DFT results

We ran HSE06 on r²SCAN geometries on a Ga atom (neighbours O at 1.90, 1.91 and 2.01 Å; nearest metal Ga at 2.71 Å; 3.34 Å from the defect) with the most spin in its sphere at an O vacancy (charge +1; the missing O was bonded to 2 Ga and 1 Zn; nearest metals Ga at 1.1 Å, Zn at 2.1 Å, Ga at 2.8 Å, Ga at 3.0 Å and Ga at 3.2 Å) in amorphous InGaZnO4 (remark: a learned potential made the glass; this form is never the stable one in HSE06) and found that its atomic s spin population ρ_s in the PAW sphere is 0.239 electrons, its p-projected spin density integrated over the atomic PAW sphere is 0.132 electrons and its net spin of d character in the atom's projector augmented-wave sphere is -0.002 electrons.
When the reaction N(g) → N(surface) on initially bare Cu(100), after adsorbing 1.0 N per nm² (1.01 nm² cell) is calculated with RPBE//r²SCAN+rVV10 (remark: r2SCAN+rVV10 missed its lab check), the integral reaction energy at this coverage, averaged from zero coverage is -4.07 eV.